Simulation summary

compound	system	functional	remark	log10 of the net rate per site in s⁻¹ at 150 °C, for this reaction in the absence of competing ones	log10 of the net rate per site in s⁻¹ at 250 °C, for this reaction in the absence of competing ones	log10 of the net rate per site in s⁻¹ at 350 °C, for this reaction in the absence of competing ones
NH2/NH-terminated amorphous Si3N4 (4.3 NH2/nm², 4.3 NH/nm²)	reaction N-H* + HfCp(NMe2)3 → N-Hf(C5H5)(NMe2)2* + HNMe2 (HfCp(NMe2)3 = (cyclopentadienyl)tris(dimethylamido)hafnium) at a full inhibitor layer of butanoic acid (bound by nPrCOOH + NH2* → C4H7O2* + NH3; 4.3 per nm²), 1.16 nm² supercell, gas pressure 10 Pa	transition-state theory on optB88-vdW//r2SCAN+rVV10	not checked against measurements; from a constrained structure, not a true saddle; its edge-sharing tetrahedra may be unusually reactive; one patch of a glass that a learned potential made; the final products' energy is unknown; the slab has a lower form; with estimated vibrations	-60.7	-49.9	-42.6
model SiOCH: methylated a-SiO2, 2.8 Si-CH3 nm⁻², 1.4 OH nm⁻²	reaction O-H* + Ru(EtCp)2 → O-Ru(EtCp)* + EtCpH (Ru(EtCp)2 = bis(ethylcyclopentadienyl)ruthenium) at a full inhibitor layer of 1,3-dimethylimidazol-2-ylidene (bound by IMe + H* → C5H9N2*; 0.7 per nm²), 1.45 nm² supercell, gas pressure 10 Pa	transition-state theory on ωB97M-V//r2SCAN+rVV10	not checked against measurements; one patch of a glass that a learned potential made; the slab may have a lower form; with estimated vibrations	-21.6	-16.9	-14.2
bare Ru(0001) slab	reaction Ru(tmm)(CO)3 → Ru(tmm)(CO)2* + CO* (Ru(tmm)(CO)3 = tricarbonyl(trimethylenemethane)ruthenium) at a full inhibitor layer of trichloro(propyl)silane (bound by Si(nPr)Cl3 → SiC3H7Cl* + 2 Cl*; 1.3 per nm²), 1.57 nm² supercell, gas pressure 10 Pa	transition-state theory on rev-vdW-DF2//r2SCAN+rVV10	not checked against measurements; a higher saddle may lie on the way; the inhibitors move aside, over an unknown barrier; with estimated vibrations	4.2	4.2	4.1
bare W(110) slab	reaction AlCl3 → AlCl2* + Cl* at a full inhibitor layer of butanethiol (bound by BuSH → C4H9* + S* + ½ H2; 2.7 per nm²), 1.48 nm² supercell, gas pressure 10 Pa	transition-state theory on optB88-vdW//r2SCAN+rVV10	not checked against measurements; an unconfirmed saddle; the inhibitors move aside, over an unknown barrier; the product can fall back, so it assumes a further step that takes 1 s; with estimated vibrations	1.3	1.1	0.9